Calculated properties

We ran r2SCAN on La6Mg2CoIr (#87) and found that its elastic modulus c66 is 15.5 GPa.
When Ba6Te5Se (#12) is calculated with HSE06 with spin–orbit coupling, the intrinsic Seebeck coefficient at 900 K is -359 μV/K.
We ran r2SCAN on the 193Ir Mössbauer spectrum of HfNiIrAl (#216) and found that its quadrupolar splitting for Ir is 0.18 mm/s, its V_zz(Ir) is 1.14 ×10²¹ V/m² and its electric field gradient asymmetry η at the iridium nucleus is 0.00.
When Y2ScIr2 (#127) is calculated with r2SCAN, the V_zz(Ir) is -16.3 ×10²¹ V/m², the electric field gradient asymmetry η at the iridium nucleus is 0.19, the Ir quadrupolar coupling magnitude is 322 MHz and the maximum iridium nuclear quadrupole resonance (NQR) frequency is 162 MHz.